Computed values

| compound | symmetry | system | theory | remark | result |
|---|---|---|---|---|---|
| non-crystalline In–Ga–Zn oxide with [In]:[Ga]:[Zn] = 2:1:3 | - | In atom (bonded to 5 O; to 6 O without the defect; 2.47 Å from the defect) at an O vacancy (charge +2; the missing O was bonded to 3 In and 1 Ga; nearest metals In at 2.2 Å, In at 2.3 Å, In at 2.5 Å, Ga at 2.6 Å and Ga at 3.1 Å) | r2SCAN | such values missed their lab check, which had only other elements; a learned potential made the glass | quadrupole coupling constant C_Q of ¹¹⁵In 121 MHz; η (EFG) 0.64 |
| TiO2 with an amorphous structure | - | reaction Ti-O + HCl → Ti-Cl + H-O of one molecule with one Ti-O bond, at one 2.08 Å bond picked for a low transition state and for a low product, with the attacked Ti bonded to 5 O, and the leaving O to 2 Ti at an angle of 143° to the bond | rev-vdW-DF2 on r2SCAN+rVV10 geometries | the same calculation in r2SCAN+rVV10 missed its lab check on reaction energies; a learned potential made the glass; other bonds change too; the search is unsure in glasses with a metal; the molecule falls apart with no barrier; the attacked bond doesn't fully break | ΔE_r with respect to the isolated gas molecule and the empty glass host (exothermic if < 0) -0.36 eV |
| OH-terminated α-cristobalite SiO2(101) with 4.9 single Si-OH groups per nm² | - | band of the bend of OH bonded to Hf and Si (mixed with the Si-O stretch of O bonded to Hf and Si; 2 modes per cell) at the reacting site after the step O-HfCl3* + MeNH2 → O-HfCl2(NHMe)* + HCl (earlier: HfCl4 binds at O-H and loses Cl as HCl), 1.6 nm² cell | PBEsol | not checked against measurements; another conformer than in r2SCAN+rVV10; the product may have lower forms | infrared intensity per cell for polarization perpendicular to the surface 450 km/mol |
| indium zinc oxide (amorphous, 1 In per 3 Zn) | - | Zn atom (bonded to 5 O; 3.32 Å from the defect) at an O vacancy holding one H (charge -1; as H on metal; the missing O was bonded to 1 In and 3 Zn; nearest metals In at 1.7 Å, Zn at 1.9 Å, Zn at 2.0 Å, Zn at 2.2 Å and Zn at 3.1 Å) | r2SCAN | such values missed their lab check; a learned potential made the glass; it may ionize in a larger cell; metals trap two of the electrons, and in HSE06 such forms are almost never as stable as charge +1 | nuclear quadrupole coupling constant C_Q of ⁶⁷Zn -11.8 MHz; η (EFG) 0.50 |
| diamond (C) | - | Be_C center, charge 0, spin 1, about Cs symmetry, nucleus: C with 3 C at 1.49 to 1.52 Å and 1 Be at 1.64 Å, 2.74 Å from the atom with the most spin | r2SCAN on HSE06 geometries | in a test radical the isotropic part was over 25% off the all-electron value | ¹³C isotropic hyperfine parameter a_iso 18.1 MHz; dipolar ¹³C hyperfine coupling constant T (A∥ = a_iso + 2T) 8.86 MHz |
| surface reaction Al(CH3)3* + ZrI4* → Al(CH3)3I* + ZrI3* on Al-terminated D0_23-ZrAl3(110) | - | - | RPBE//rev-vdW-DF2 | this method puts whole depositions too far uphill; an adsorbate has partly split | energy change of the surface reaction, each species adsorbed on its own 0.30 eV |
| the reaction SiBrI3* → SiI3* + Br* on Si-terminated Mo5Si3(110) | - | - | r2SCAN+rVV10//rev-vdW-DF2 | not checked against measurements | energy change of the surface reaction, each species adsorbed on its own -0.35 eV |
| TiSi | Pnma, No. 62 | In_Ti center | optB86b-vdW on r2SCAN geometries | not checked against measurements | dissolution energy of In with elemental bulk In and Ti as reference states 4.15 eV |
| monoclinic ZrO2 | - | F_i–Ga_Zr complex, charge -1, spin 1/2, about C1 symmetry, nucleus: O with 1 O at 2.07 Å and 3 Zr at 2.09 to 2.17 Å, 2.07 Å from the atom with the most spin | HSE06 | this charge is never the stable one | Fermi contact hyperfine coupling a_iso of ¹⁷O -53.9 MHz; ¹⁷O anisotropic hfi parameter (A∥ − a)/2 -59.1 MHz; ¹⁷O nuclear quadrupole coupling e²Qq/h -3.85 MHz; quadrupole asymmetry parameter 0.32; Voronoi atomic spin population ρ 0.350 electrons; PAW-sphere s spin population of the atom 0.009 electrons |
| SiO2/GaN stack with interfaces on the polar GaN faces | - | N atom (bonded to 1 Si at 1.68 Å and 3 Ga at 2.05 to 2.07 Å; bonded to the added Si; 1.4 Å into the GaN from the interface at the Ga face (0001) of GaN) at a Ga dangling bond (backed by three N) with Si in place of the Ga (charge +2; 1.3 Å into the GaN from the interface at the Ga face (0001) of GaN) in a stack | HSE06 | one small model of the interface | IAO partial charge on N in the ground state -0.92 e |
| alpha-GaN | - | Mn_Ga–Be_Ga complex, charge -1, spin 2, about Cs symmetry, nucleus: Mn with 4 N at 1.92 to 2.04 Å, part of the defect and with the most spin | r2SCAN on HSE06 geometries | - | Voronoi atomic spin population ρ 3.732 electrons |
| β-Ga2O3 | - | V_O–Ti_Ga complex, on the Ga site with 6 O neighbours at a mean 2.00 Å and the O site with 3 Ga neighbours at a mean 1.87 Å, net spin 1 μB at charge +2 and 0 μB at charge +1, in a metastable form at charge +2 | DD-r2SCAN + one-dimensional multiphonon theory with HSE06 coupling | one charge is never the lowest (negative U); the pair isn't bound at some charges; the host also self-traps holes; the repulsion is overstated; such values missed their lab check badly, and real capture can be far faster | direct MPE hole capture cross section at room temperature (initial charge +1) 7e-23 cm² |